Calculated properties

With linear response in r2SCAN, we obtain for SrCa3Al3Si5 (P3m1, #156) an electron-phonon coupling strength of 0.59.

With linear response in r2SCAN, we obtain for ZrN (P6_3/mmc, #194) an electron-phonon coupling strength of 0.15. Experiment gives ZrN (Fm-3m) an electron–phonon coupling constant of 0.67.